1. Pd5CuTi2 (I4/mmm): HSE06 DOS near E_F (about ±0.4 eV) 0.247 states/eV per atom, spin polarisation near the Fermi level 64.97 %, highest spin magnetic moment among all atomic sites 0.718 μ_B
2. Mg2SiTe4 (I-42m): LDA atomic volume 32.5 Å³/atom
3. CuCr2MnN (P4/mmm): r²SCAN min. optical phonon freq. at Γ (imag. as negative) 154.6 1/cm
4. Ni2Li (P-3m1): r²SCAN+rVV10 DOS near E_F (about ±0.4 eV) 0.929 states/eV per atom, spin polarisation near the Fermi level -69.07 %, highest spin magnetic moment among all atomic sites 0.653 μ_B
5. GaV2C MAX phase: r²SCAN+SOC DOS near E_F (about ±0.2 eV) 0.563 states/eV per atom
6. RuTa2 (I4/mmm): r²SCAN unit-cell edge length a 3.181 angstrom, c-axis length 9.761 angstrom, density ρ 15.56 g/cm³, mean nearest-neighbour (NN) spacing 2.755 angstrom, shortest Ru–X distance (X any atom) 2.755 angstrom
7. In2BaSe4 (I422): PBEsol direction-averaged optical dielectric constant 6.840, long-wavelength index of refraction (isotropic average) 2.615
8. Ti3C (R-3c): r²SCAN DOS near E_F (about ±0.2 eV) 0.717 states/eV per atom
9. fluorite-type Al2Au, -1.2% (001) biaxial strain: r²SCAN+SOC DOS near E_F (about ±0.2 eV) 0.282 states/eV per atom, ⟨v_F⟩ 10.63 10⁵ m/s
10. MoW4Nb (C2/m), uniaxial strain ε = +3% along [010]: r²SCAN unit-cell edge length a 9.443 angstrom, b 4.644 angstrom, c-axis length 5.450 angstrom, density ρ 15.65 g/cm³, mean nearest-neighbour (NN) spacing 2.720 angstrom, minimum first-shell distance around Nb 2.725 angstrom
11. Au5Y (P6/mmm): MACE-MPA-0 (machine-learned potential) isotropic shear modulus μ (Hill approximation) 25.73 GPa, E_Hill 71.42 GPa, elastic stiffness constant C11 156.1 GPa, elastic stiffness constant C12 88.45 GPa, elastic stiffness constant C13 76.07 GPa, elastic stiffness constant C33 162.6 GPa
12. BaHgF4 (P4/mmm): r²SCAN+D3(BJ) median energy of optical excitations 11.87 eV